Relaxed structures from a DFT study of a Si dangling bond (backed by one Ge, one O and one Si) near the interface of SiO2 on Si0.5Ge0.5(001) strained to Si

They can include metastable forms and reference structures, such as a clean host or a free molecule. Learned potentials proposed many of the starting structures, and made any amorphous part.

A reaction's end (Ge44H7O69Si89, charge -1), relaxed in HSE06:
209
Lattice="10.8886 0 0 0 10.8886 0 0.5626 0.159 30.5215" pbc="T T T"
O 2.859 8.174 0.132
O 8.353 2.668 0.287
H 1.609 4.247 0.5
Si 1.678 7.093 0.538
Si 4.428 4.091 0.602
Si 1.344 1.223 0.725
Si 3.954 9.301 0.651
Si 7.265 1.542 0.797
Si 7.495 7.351 0.82
Si 9.15 9.1 0.786
Si 9.41 3.801 0.859
Si 2.477 5.072 1.453
Ge 0.166 8.233 1.986
Ge 5.58 8.164 2.006
Si 2.818 10.856 2.03
Ge 5.73 2.816 2.101
Si 8.301 5.495 2.053
Si 8.256 10.806 2.138
Ge 0.094 2.621 2.166
Ge 4.05 6.619 3.216
Ge 4.218 1.388 3.378
Si 1.535 4.068 3.389
Ge 9.726 6.799 3.449
Si 7.007 4.188 3.534
Si 1.515 9.541 3.469
Si 6.857 9.53 3.486
Ge 9.603 1.267 3.551
Si 2.937 8.155 4.729
Si 2.899 2.785 4.797
Ge 5.52 5.502 4.826
Si 8.307 8.199 4.803
Si 8.327 2.774 4.868
Ge 0.201 5.402 4.853
Ge 0.146 10.821 4.925
Ge 5.534 10.893 4.881
Ge 1.556 1.393 6.223
Si 4.213 4.105 6.238
Ge 1.597 6.835 6.209
Ge 6.981 6.822 6.233
Si 4.149 9.512 6.228
Ge 6.969 1.395 6.251
Si 9.681 4.077 6.259
Si 9.616 9.495 6.273
Si 2.874 5.425 7.643
Si 8.314 5.412 7.622
Ge 0.159 8.172 7.631
Ge 5.586 8.223 7.633
Si 2.844 10.861 7.63
Si 8.294 10.868 7.647
Ge 0.169 2.75 7.668
Ge 5.59 2.781 7.654
Ge 4.185 1.368 9.015
Ge 9.659 6.774 9.029
Si 1.514 9.533 9.042
Ge 9.639 1.356 9.064
Si 1.556 4.089 9.057
Si 6.995 4.098 9.056
Ge 4.21 6.816 9.056
Si 6.954 9.553 9.056
Si 2.892 2.753 10.446
Si 2.856 8.215 10.446
Si 8.305 8.174 10.391
Ge 5.555 10.899 10.446
Si 8.308 2.76 10.47
Ge 5.609 5.421 10.464
Ge 11.04 5.39 10.453
Ge 11.027 10.845 10.471
Ge 1.566 1.359 11.847
Ge 1.546 6.786 11.846
Si 9.598 9.485 11.813
Si 4.168 9.578 11.849
Ge 6.918 1.407 11.876
Si 4.226 4.078 11.862
Si 9.665 4.073 11.877
Ge 7.011 6.818 11.862
Si 2.916 5.415 13.249
Ge 10.959 8.123 13.207
Ge 5.583 8.247 13.187
Si 8.224 10.803 13.171
Ge 11.07 2.729 13.251
Si 8.342 5.416 13.278
Si 2.865 10.889 13.317
Ge 5.559 2.797 13.369
Ge 9.612 1.249 14.496
Si 1.593 4.075 14.637
Ge 4.269 6.854 14.618
Si 1.461 9.449 14.554
Si 7.02 4.149 14.732
Si 6.911 9.538 14.66
Ge 4.169 1.394 14.819
Ge 9.637 6.781 14.752
Si 8.371 2.656 15.949
Si 10.932 10.717 15.859
Si 2.803 8.168 15.962
Ge 11.129 5.382 16.069
Ge 5.816 5.708 16.11
Si 8.248 8.227 16.072
Si 3.01 2.992 16.207
Ge 5.616 10.881 16.168
O 1.069 0.858 16.611
Si 10.076 3.606 17.221
Si 4.227 4.594 17.34
Si 9.426 9.741 17.346
Si 7.317 1.161 17.404
Si 1.829 6.571 17.376
Si 3.982 9.595 17.356
Si 0.796 2.005 17.718
O 2.287 2.656 17.696
Ge 6.937 7.171 17.774
O 3.068 5.629 17.893
O 8.414 10.925 17.895
H 3.072 10.546 18.052
O 5.015 3.962 18.618
H 9.644 4.01 18.57
O 6.809 2.004 18.707
O 1.104 7.193 18.694
O 9.991 8.941 18.666
Si 5.333 8.542 18.891
O 11.217 1.249 19.069
Si 6.318 3.393 19.37
O 7.543 4.463 19.413
Si 10.636 7.657 19.422
O 9.596 6.403 19.461
Si 8.016 6.012 19.646
O 5.936 9.828 19.737
O 4.744 7.522 20.042
Si 10.933 1.237 20.651
O 5.841 3.093 20.868
O 11.052 8.134 20.909
O 9.345 1.172 21.017
O 0.679 2.588 21.229
O 7.757 6.3 21.235
Si 5.651 10.386 21.233
O 0.711 10.765 21.238
O 4.664 0.769 21.296
O 3.268 2.942 21.547
Si 4.572 7.652 21.65
Si 4.732 2.324 21.745
O 7.054 10.866 21.842
O 1.608 4.946 21.936
Si 10.945 9.424 21.872
O 3.055 7.245 22.016
Si 8.606 0.232 22.123
Si 1.8 3.33 22.11
O 4.944 9.18 22.061
O 9.367 9.696 22.125
O 5.54 6.655 22.459
Si 7.035 6.097 22.675
Si 2.345 6.058 22.851
O 7.002 4.544 23.15
O 5.252 2.502 23.265
O 0.797 9.142 23.267
O 8.743 0.922 23.564
O 1.55 2.814 23.615
O 3.481 5.231 23.648
O 7.731 6.967 23.846
O 1.348 6.684 23.943
Si 6.229 3.481 24.11
H 1.968 3.245 24.364
Si 0.676 8.058 24.456
O 10.032 7.744 24.756
O 7.24 2.546 24.949
Si 8.125 1.194 25.023
O 5.343 4.322 25.167
Si 3.941 5.108 25.182
Si 8.597 7.205 25.194
O 7.228 10.799 25.477
O 4.104 6.574 25.817
O 1.381 8.626 25.769
O 2.758 4.238 25.872
O 9.38 1.44 26.005
O 8.726 5.785 25.969
O 7.97 8.345 26.164
O 5.465 8.831 26.253
H 2.844 10.589 26.387
Si 6.917 9.541 26.462
O 0.815 2.675 26.708
Si 4.573 7.65 26.934
Si 2.154 9.421 26.946
Si 10.199 2.225 27.152
Si 2.081 3.562 27.181
Si 9.014 5.183 27.45
O 9.388 3.6 27.456
O 3.259 8.373 27.544
O 3.2 2.62 27.853
O 5.378 4.125 27.9
O 5.429 6.806 28.026
O 1.083 9.927 28.045
O 6.974 10.13 27.971
O 10.258 6.04 28.054
O 5.447 1.396 28.173
O 1.654 4.734 28.188
O 7.662 5.381 28.302
O 10.365 1.164 28.368
Si 4.676 2.78 28.495
Si 6.079 5.427 28.592
Si 6.194 0.215 29.014
Si 0.572 5.572 29.053
Si 11.041 10.751 29.086
O 1.339 6.823 29.724
O 9.936 9.754 29.728
O 5.122 10.217 29.839
H 7.791 7.247 29.909
O 7.241 0.944 29.992
O 4.617 3.014 30.085
O 10.729 4.591 30.089
O 5.82 5.336 30.186
H 2.555 2.266 30.281
O 1.02 0.334 30.35

A reaction's end (Ge44H7O69Si89, charge -1), relaxed in HSE06:
209
Lattice="10.8886 0 0 0 10.8886 0 0.5626 0.159 30.5215" pbc="T T T"
O 2.875 8.14 0.16
O 8.375 2.649 0.305
Si 1.528 1.292 0.363
Si 1.702 7.072 0.61
Si 4.455 4.152 0.675
Si 3.924 9.317 0.676
Si 7.281 1.527 0.796
Si 7.533 7.322 0.81
Si 9.156 9.096 0.766
Si 9.475 3.75 0.866
Si 2.84 5.401 1.899
Ge 0.252 2.543 2.038
Si 8.337 5.461 2.044
Ge 0.156 8.23 1.987
Ge 5.637 8.218 1.962
Si 2.742 10.894 1.972
Ge 5.739 2.782 2.102
Si 8.297 10.809 2.135
Ge 4.193 1.351 3.345
Ge 4.22 6.769 3.339
Si 1.534 4.052 3.366
Ge 9.73 6.787 3.448
Si 1.521 9.551 3.444
Ge 9.683 1.304 3.496
Si 7.035 4.15 3.516
Si 6.895 9.545 3.496
Si 8.361 2.748 4.848
Si 2.895 2.759 4.777
Ge 0.2 5.376 4.842
Si 2.884 8.172 4.764
Si 8.319 8.188 4.805
Ge 5.562 5.429 4.855
Ge 0.145 10.813 4.907
Ge 5.534 10.896 4.866
Ge 1.557 1.374 6.214
Ge 6.985 1.383 6.235
Si 4.195 4.069 6.24
Ge 1.588 6.795 6.221
Ge 6.989 6.818 6.234
Si 4.167 9.508 6.225
Si 9.684 4.061 6.255
Si 9.624 9.491 6.267
Ge 5.602 2.764 7.645
Si 8.318 5.397 7.619
Ge 0.162 8.164 7.628
Ge 5.587 8.21 7.637
Si 2.848 10.85 7.624
Si 8.298 10.857 7.643
Ge 0.175 2.735 7.662
Si 2.88 5.403 7.652
Ge 4.192 1.356 9.008
Ge 9.661 6.766 9.024
Si 1.519 9.522 9.039
Ge 9.642 1.345 9.061
Si 1.557 4.069 9.06
Si 6.995 4.087 9.053
Ge 4.212 6.803 9.059
Si 6.959 9.544 9.055
Si 2.898 2.737 10.445
Ge 11.041 5.381 10.449
Si 2.859 8.206 10.447
Si 8.309 8.165 10.39
Ge 5.559 10.889 10.444
Si 8.312 2.75 10.467
Ge 5.614 5.412 10.465
Ge 11.032 10.836 10.469
Ge 1.57 1.349 11.848
Ge 1.546 6.777 11.844
Si 9.602 9.478 11.81
Si 4.171 9.57 11.849
Ge 6.92 1.4 11.874
Si 4.229 4.068 11.86
Si 9.666 4.066 11.875
Ge 7.014 6.811 11.863
Ge 11.075 2.725 13.249
Si 2.919 5.408 13.246
Ge 10.962 8.117 13.207
Ge 5.587 8.242 13.187
Si 8.226 10.797 13.167
Si 8.345 5.411 13.279
Si 2.869 10.881 13.319
Ge 5.562 2.792 13.369
Ge 9.613 1.245 14.491
Si 1.596 4.071 14.638
Ge 4.27 6.849 14.617
Si 1.464 9.443 14.555
Si 7.022 4.147 14.733
Si 6.913 9.535 14.659
Ge 4.171 1.391 14.819
Ge 9.639 6.778 14.752
Si 8.375 2.654 15.945
Si 10.934 10.716 15.855
Si 2.806 8.163 15.964
Ge 11.134 5.382 16.069
Ge 5.819 5.709 16.113
Si 8.25 8.226 16.071
Si 3.013 2.99 16.209
Ge 5.62 10.88 16.168
O 1.07 0.861 16.603
Si 10.078 3.607 17.218
Si 4.231 4.593 17.343
Si 9.428 9.742 17.343
Si 7.321 1.163 17.403
Si 1.832 6.57 17.38
Si 3.983 9.596 17.354
Si 0.795 2.004 17.715
O 2.287 2.652 17.697
Ge 6.938 7.177 17.778
O 3.07 5.627 17.896
O 8.416 10.926 17.893
H 3.07 10.549 18.041
O 5.022 3.964 18.619
H 9.642 4.012 18.566
O 6.82 2.012 18.704
O 1.106 7.192 18.697
O 9.995 8.942 18.66
Si 5.335 8.554 18.895
O 11.205 1.246 19.059
Si 6.328 3.399 19.372
O 7.549 4.473 19.417
Si 10.639 7.664 19.425
O 9.598 6.411 19.469
Si 8.018 6.022 19.655
O 5.932 9.847 19.735
O 4.752 7.536 20.049
Si 10.928 1.255 20.644
O 5.854 3.099 20.869
O 11.053 8.152 20.907
O 9.343 1.198 21.022
O 0.682 2.614 21.196
O 7.754 6.317 21.242
Si 5.647 10.409 21.231
O 0.707 10.786 21.239
O 4.657 0.79 21.293
O 3.27 2.971 21.514
Si 4.727 2.345 21.737
Si 4.573 7.676 21.657
O 7.05 10.895 21.836
O 1.614 4.969 21.916
Si 10.938 9.444 21.869
O 3.053 7.273 22.016
Si 8.601 0.255 22.124
Si 1.802 3.353 22.083
O 4.941 9.205 22.061
O 9.359 9.716 22.114
O 5.543 6.688 22.474
Si 7.035 6.12 22.687
Si 2.338 6.081 22.841
O 6.991 4.565 23.151
O 5.224 2.537 23.263
O 0.783 9.163 23.266
O 8.736 0.937 23.569
O 1.552 2.827 23.582
O 3.477 5.266 23.643
O 1.319 6.698 23.919
O 7.74 6.98 23.86
Si 6.21 3.506 24.11
H 1.982 3.241 24.336
Si 0.669 8.075 24.452
O 10.027 7.78 24.783
O 7.215 2.562 24.939
Si 8.096 1.209 25.021
O 5.337 4.353 25.172
Si 3.921 5.116 25.18
Si 8.591 7.237 25.216
O 7.187 10.815 25.454
O 1.41 8.632 25.747
O 2.745 4.201 25.822
O 4.057 6.568 25.853
O 9.33 1.463 26.024
O 8.725 5.827 26.007
O 7.947 8.38 26.17
O 5.436 8.83 26.242
H 2.832 10.612 26.402
Si 6.875 9.566 26.452
O 0.787 2.66 26.683
Si 4.545 7.66 26.948
Si 2.14 9.438 26.945
Si 2.034 3.58 27.141
Si 10.173 2.239 27.161
O 9.399 3.639 27.473
Si 8.993 5.215 27.488
O 3.241 8.396 27.563
O 3.14 2.688 27.89
O 6.91 10.186 27.948
O 5.32 4.152 27.957
O 1.559 4.816 28.043
O 5.409 6.832 28.043
O 1.035 9.924 28.015
O 10.191 6.105 28.147
O 5.365 1.442 28.275
O 7.621 5.375 28.317
O 10.337 1.17 28.369
Si 4.591 2.829 28.58
Si 6.044 5.452 28.621
Si 6.152 0.237 29.036
Si 0.549 5.57 29.053
Si 11.014 10.748 29.081
O 9.901 9.734 29.703
O 1.404 6.716 29.81
H 7.803 7.237 29.902
O 5.122 10.197 29.862
O 7.236 0.939 29.997
O 10.748 4.543 30.068
O 4.544 3.121 30.165
O 5.802 5.397 30.225
O 0.976 0.291 30.362
H 2.271 3.77 30.375
H 2.388 4.513 30.482
